| crystal | symmetry | system | theory | result |
|---|---|---|---|---|
| TiNi6Si | P4/mmm | on the lattice of VNi6Si | r2SCAN | DOS within ~0.2 eV of E_F 0.392 states/eV per atom |
| Sr2CaMgCu4Sb4 | C2/m | - | r2SCAN | ⟨d_NN⟩ (Sb site, 3-fold coordination) 2.583 Å |